At the harmonic transition-state theory on rev-vdW-DF2 level, the reaction HfH(cyclo[CCHCHCHCH])(NH)Cl* → HfH(NH)Cl* + cyclo[CCHCHCHCH]* on Hf/N-terminated HfN(100) (remark: this method missed its lab check on barriers; the saddle has no imaginary mode on a rigid slab; an earlier saddle may be higher) shows a log₁₀ of the forward rate constant k_f (s⁻¹) at 200 °C of 1.4, a log₁₀ of the forward rate constant k_f (s⁻¹) at 300 °C of 3.4, a log₁₀ of the forward rate constant k_f (s⁻¹) at 400 °C of 4.8 and a log10(k_rev/s⁻¹) at 300 °C, per site at unit coverages of 12.1.

At the harmonic transition-state theory on rev-vdW-DF2 level, the reaction of adsorbed acac with adsorbed O to give adsorbed CH3C(O)CHC(CH2)O and OH on Rh(100) (acac: acetylacetonate) (remark: this method missed its lab check on barriers) shows a log10 of the forward rate constant in s⁻¹ at 200 °C, per site at unit coverages of 4.3, a log10 of the forward rate constant in s⁻¹ at 300 °C, per site at unit coverages of 5.6, a log10 of the forward rate constant in s⁻¹ at 400 °C, per site at unit coverages of 6.6 and a log10(k_rev/s⁻¹) at 300 °C, per site at unit coverages of 3.1.

According to harmonic transition-state theory on rev-vdW-DF2, the reaction Ru(C6H6)(chd)* → Ru(C6H6)* + chd* on Ru(10-15) precovered with 5.9 NH per nm² (1.69 nm² cell, chd: 1,3-cyclohexadiene) (remark: this method missed its lab check on clean surfaces' barriers; the layer rearranges into a higher form than its reference, and a lower one may exist; the barrier may be far too high, as the path may not begin at the reactant's lowest pose; the search may have missed a lower arrangement of the layer; DFT didn't follow the whole path; may be too fast, as any rise to the separated fragments isn't counted) has a log₁₀ of the forward rate constant k_f (s⁻¹) at 200 °C of 2.8, a log₁₀ of the forward rate constant k_f (s⁻¹) at 300 °C of 4.5 and a log₁₀ of the forward rate constant k_f (s⁻¹) at 400 °C of 5.7.

According to harmonic transition-state theory on RPBE//rev-vdW-DF2, the reaction Ti(Cp)* → Ti* + (Cp)* on Si/Ti-terminated Ti5Si3(0001) has a log₁₀ of the forward rate constant k_f (s⁻¹) at 200 °C of -6.3, a log₁₀ of the forward rate constant k_f (s⁻¹) at 300 °C of -3.1 and a log₁₀ of the forward rate constant k_f (s⁻¹) at 400 °C of -0.8.

According to harmonic transition-state theory on r²SCAN+rVV10//rev-vdW-DF2, the reaction (CH3)2NNH2* → CH3N(CH2)NH2* + H* on Mo(110) precovered with 3.6 PF3 per nm² (1.12 nm² cell) (remark: the same calculation in rev-vdW-DF2 missed its lab check on clean surfaces' barriers; may be too fast, as any rise to the separated fragments isn't counted) has a log₁₀ of the forward rate constant k_f (s⁻¹) at 200 °C of 7.1, a log₁₀ of the forward rate constant k_f (s⁻¹) at 300 °C of 8.1 and a log₁₀ of the forward rate constant k_f (s⁻¹) at 400 °C of 8.8.

According to harmonic transition-state theory on RPBE//rev-vdW-DF2, the reaction Ni(iPr-dad)2* → Ni(CH3CH(CH3)NCHCHNC(CH3)CH3)(iPr-dad)* + H* on Ni/Si-terminated NiSi(010) (axes b < a < c) (iPr-dad: 1,4-diisopropyl-1,4-diazabutadiene) (remark: may include a sideways shift of the top layer, which this method favours) has a log₁₀ of the forward rate constant k_f (s⁻¹) at 200 °C of -1.3, a log₁₀ of the forward rate constant k_f (s⁻¹) at 300 °C of 1.2, a log₁₀ of the forward rate constant k_f (s⁻¹) at 400 °C of 3.0, a log10(k_rev/s⁻¹) at 300 °C, per site at unit coverages of 8.0 and a log10 γ at 300 °C, γ = reaction probability per gas-surface collision of -11.8.

At the harmonic transition-state theory on rev-vdW-DF2 level, the reaction Ir(CH2CHCH2)(CO)3* → Ir(CH2CCH2)(CO)3* + H* on Ir(211) precovered with 5.5 H per nm² (1.82 nm² cell) (remark: this method missed its lab check on clean surfaces' barriers; an adsorbed state may be short-lived; it may split as it lands; may be too fast, as any rise to the separated fragments isn't counted) shows a log₁₀ of the forward rate constant k_f (s⁻¹) at 200 °C of 10.2, a log₁₀ of the forward rate constant k_f (s⁻¹) at 300 °C of 10.6 and a log₁₀ of the forward rate constant k_f (s⁻¹) at 400 °C of 10.8.

At the harmonic transition-state theory on rev-vdW-DF2 level, RuCl4* + H* → RuCl3* + HCl* on RuAl(110) (Al/Ru termination) (remark: this method missed its lab check on barriers; only an estimate, as no saddle converged) shows a log10 of the forward rate constant in s⁻¹ at 200 °C, per site at unit coverages of -9.8, a log10 of the forward rate constant in s⁻¹ at 300 °C, per site at unit coverages of -5.3, a log10 of the forward rate constant in s⁻¹ at 400 °C, per site at unit coverages of -2.2 and a log10(k_rev/s⁻¹) at 300 °C, per site at unit coverages of 10.0.

At the harmonic transition-state theory on optB88-vdW//rev-vdW-DF2 level, Cl loss from SiCl4* to give SiCl3* and Cl* on the Si-terminated (111) facet of CoSi2 already carrying 16.1 Si adatoms per nm² (surface cell area 1.12 nm²) (remark: the same calculation in rev-vdW-DF2 missed its lab check on clean surfaces' barriers; may be too fast, as any rise to the separated fragments isn't counted) shows a log₁₀ of the forward rate constant k_f (s⁻¹) at 200 °C of 4.3, a log₁₀ of the forward rate constant k_f (s⁻¹) at 300 °C of 5.7, a log₁₀ of the forward rate constant k_f (s⁻¹) at 400 °C of 6.7 and a log10 γ at 300 °C, γ = reaction probability per gas-surface collision of -6.2.

According to harmonic transition-state theory on RPBE//rev-vdW-DF2, the reaction Ta((CH3)3CN)(N(CH3)2)2* → Ta((CH3)3CN)(N(CH3)2)* + N(CH3)2* on N-terminated ε-TaN(10-11) has a log₁₀ of the forward rate constant k_f (s⁻¹) at 200 °C of 6.6, a log₁₀ of the forward rate constant k_f (s⁻¹) at 300 °C of 7.8, a log₁₀ of the forward rate constant k_f (s⁻¹) at 400 °C of 8.7 and a log10(k_rev/s⁻¹) at 300 °C, per site at unit coverages of 5.4.

At the harmonic transition-state theory on RPBE//rev-vdW-DF2 level, the reaction CH4* → CH3* + H* on Si-terminated tetragonal WSi2(112) precovered with 4.8 CH3 per nm² (surface cell area 1.24 nm²) shows a log₁₀ of the forward rate constant k_f (s⁻¹) at 200 °C of -16.3, a log₁₀ of the forward rate constant k_f (s⁻¹) at 300 °C of -11.7, a log₁₀ of the forward rate constant k_f (s⁻¹) at 400 °C of -8.4, a log10(k_rev/s⁻¹) at 300 °C, per site at unit coverages of 0.7 and a log10 of the unblocked reaction probability per gas-surface encounter at 300 °C (no blocking by the layer) of -25.8.

According to harmonic transition-state theory on rev-vdW-DF2, the reaction acac* → CH3C(O)CHC(CH2)O* + H* on Al/Cu-terminated θ-CuAl2(101) (acac: acetylacetonate) (remark: this method missed its lab check on barriers) has a log₁₀ of the forward rate constant k_f (s⁻¹) at 200 °C of 2.7, a log₁₀ of the forward rate constant k_f (s⁻¹) at 300 °C of 4.3, a log₁₀ of the forward rate constant k_f (s⁻¹) at 400 °C of 5.5 and a log10(k_rev/s⁻¹) at 300 °C, per site at unit coverages of 5.8.